Within DFT-r2SCAN, Ta2MoZn in P4/mmm is found to have a wavelength of the reflectance dip of 470 nm and a reflectance at the dip minimum of 51 %.

RbLaCdS3 in Cmcm was studied in r²SCAN+rVV10, where its occupation n_4p per Rb atom equals 6.0, its occupied Rb 4p band centre relative to the VBM equals -9.88 eV, its occupation n_5d per La atom equals 1.8, its occupation n_4f per La atom equals 0.2, its occupied La 4f band centre relative to the VBM equals -0.69 eV and its occupation n_4d per Cd atom equals 10.

Within r²SCAN+U+rVV10, KMoOCl4 in P2_1/c is found to have a NN Mo–O separation of 1.66 angstrom, a NN Mo–Cl separation of 2.36 angstrom, a NN K–O separation of 2.88 angstrom and a NN K–Cl separation of 3.15 angstrom.

Within DFT-r2SCAN, Ce3Ni2Ga2 in Pbcm is found to have a μ_0M_s of 0.24 T and a spin polarization at the Fermi level of 49 %.

Within DFT-r2SCAN, NdNi2As2 in P4/nmm is found to have a ρλ figure of merit along the worst transport axis of 32.5 ×10⁻¹⁶ Ω m².

Within GW (G0W0@r²SCAN), wülfingite (zinc hydroxide) is found to have a computed band gap Eg of 6.17 eV.

SrSnTa2O7 in I-4m2 was studied in r²SCAN shifted to the HSE06 gap, where its real part of the refractive index at 589 nm with the electric field perpendicular to c equals 2.25 and its nc(589 nm) equals 2.31.

Within DFT-r2SCAN, MgZrRhPt in F-43m is found to have an average Bader charge of Mg of 1.60 e, an average Bader charge of Zr of 1.77 e, an average Bader charge of Rh of -1.37 e and an average Bader charge of Pt of -1.99 e.